Simulation summary

clean (110) surface of tungsten, reaction [C2H3O2]* + HfCp2Me2 → Me* + [C2H3O2]Hf(C5H5)2Me* (HfCp2Me2 = bis(cyclopentadienyl)dimethylhafnium) at a full inhibitor layer of acetic acid (bound by AcOH → C2H3O2* + ½ H2; 7.4 per nm²), less one molecule per cell,, cell footprint 1.48 nm² / rev-vdW-DF2//r2SCAN+rVV10 (remark: not checked against measurements; from a constrained structure, not a true saddle) / transition-state energy (relative to the separated reactants): 3.74 eV / activation barrier (from the adsorbed state): 4.15 eV